Simulation summary

Task: estimate the r2SCAN+DMFT at 600 K with a fixed double counting, paramagnetic, with an assumed rate for phonons result for V<sub>7</sub>Fe<sub>17</sub>Ga<sub>4</sub>Al<sub>4</sub> (space group I4mm) (remark: sensitive to the assumed scattering).
Answer: paramagnetic-state thermoelectric power at 600 K from dynamical mean-field theory 41 uV/K